Computed values

Task: estimate the r2SCAN result for NpTe (110) (Fm-3m, #225) (12.9 Å thick film).
Answer: calculated band-gap energy 0.00 eV

Experimentally, Na4SnSe4 (tetragonal) has a band gap of 2.17 eV (single crystal).
Q: What does rVV10 give for Na4SnSe4 (P-42_1c, #114)?
A: The calculated band-gap energy is 1.35 eV.

Q: What does HSE06 give for the (001) surface of Pd6CuAl2 (Fmmm) (6.1 Å film)?
A: The calculated band-gap energy is 0.00 eV.

Q: What does r²SCAN+SOC give for the (110) surface of HfTi2AlN (Cmcm) (11.9 Å film)?
A: The calculated band-gap energy is 0.00 eV.

Task: estimate the HSE06 result for La2AgSi3 (11-20) (P-6m2, #187) (8.4 Å thick film).
Answer: calculated band-gap energy 0.00 eV

Q: What does LDA give for ordered Si0.5Ge0.25Sn0.25 (100) (Ama2, #40) (6.0 Å thick hydrogen-passivated film)?
A: The calculated band-gap energy is 1.35 eV.

Q: What does PBEsol give for a (010) film of In5Ge (about 8 Å thick, with Sn for the outermost In)?
A: The calculated band-gap energy is 0.00 eV.

Task: estimate the SCAN0 result for Ba8As4SeS (F-43m).
Answer: calculated band-gap energy 2.31 eV

Q: What does HISS give for TlSe-type In0.5Ga0.5Se (100) (8.1 Å thick film)?
A: The calculated band-gap energy is 0.00 eV.

Q: What does HSE06 give for Ca3Mg4 (0001) (P6_3/m, #176) (13.6 Å thick film)?
A: The calculated band-gap energy is 0.00 eV.

Q: What does PBEsol give for IrPt2AgO6 (R3)?
A: The calculated band-gap energy is 0.00 eV.

Task: estimate the r2SCAN result for Fe5Ni6Ge (001) (Immm, #71) (10.5 Å thick film).
Answer: calculated band-gap energy 0.00 eV

Q: What does HSE06 give for ordered KIn0.5Ga0.5Te2 (I-4, #82)?
A: The calculated band-gap energy is 2.10 eV.

Task: estimate the HISS result for TiTa2Nb2 (100) (C2/m, #12) (13.4 Å thick film).
Answer: calculated band-gap energy 0.00 eV

Q: What does HSE06 give for a (100) film of Rh3Pt7 (~14 Å thick ({110} of the parent cubic lattice), outermost Pt replaced by Pd)?
A: The calculated band-gap energy is 0.00 eV.

Task: estimate the PBEsol+D3 result for the (110) surface of AgSn4Se5 (I4/m) (6.5 Å film).
Answer: calculated band-gap energy 0.00 eV

Task: estimate the HSE06 result for the (110) surface of Zr4WZn3 (P4/mmm) (4.7 Å film).
Answer: calculated band-gap energy 0.00 eV

Q: What does rev-vdW-DF2 give for InCu3Au4Sn4 (100) (C2/m, #12) (13.2 Å thick film)?
A: The calculated band-gap energy is 0.00 eV.

In the lab, bulk TaPt (phase not stated) shows a band gap of 0 eV (a metal, no gap).
Task: estimate the r²SCAN+D3(BJ) result for TaPt (110) (P4/nmm, #129) (14.2 Å thick film).
Answer: calculated band-gap energy 0.00 eV

Q: What does HSE06 give for CaHf2Ir2 (I4/mmm, #139)?
A: The calculated band-gap energy is 0.00 eV.

Q: What does HISS give for SnGeO4 (I41md)?
A: The calculated band-gap energy is 4.34 eV.

Q: What does vdW-DF-C09 give for MoRuGe4 (P2_1/m, #11)?
A: The calculated band-gap energy is 0.00 eV.

Task: estimate the HISS result for ordered Cs0.75Rb0.25ScS2 (R3m, #160).
Answer: calculated band-gap energy 3.24 eV

Task: estimate the SG4 result for the (110) surface of V3Cr (P4/mmm) (6.2 Å film).
Answer: calculated band-gap energy 0.00 eV

Q: What does HSE06 give for CaIr4Si2 (001) (P4_2/mnm, #136) (7.6 Å thick film)?
A: The calculated band-gap energy is 0.00 eV.

Task: estimate the r2SCAN result for KLiTiCrSe4 (P2/m, #10) (remark: doubtful: the gap is so narrow that the bands may be crossed or inverted).
Answer: calculated band-gap energy 0.07 eV

Task: estimate the rMS-RPBEl result for InSnSb (11-20) (P3m1, #156) (4.3 Å thick film).
Answer: calculated band-gap energy 0.00 eV

Task: estimate the r²SCAN+SOC result for NbW3Mo2 (101) (P4/mmm, #123) (12.0 Å thick film).
Answer: calculated band-gap energy 0.00 eV

Q: What does HSE06 give for ordered Mg0.25Cd0.25Hg0.5S (I-42m, #121)?
A: The calculated band-gap energy is 1.71 eV.

Q: What does vdW-DF2 give for InAl2NP2 (Imm2, #44)?
A: The calculated band-gap energy is 1.08 eV.

Q: What does HSEsol give for Cs2PbF6 (11-20) (P-3m1, #164) (9.6 Å thick film)?
A: The calculated band-gap energy is 5.56 eV.

Q: What does r2SCAN give for LaAuAs (11-20) (P3m1, #156) (8.8 Å thick film)?
A: The calculated band-gap energy is 0.00 eV.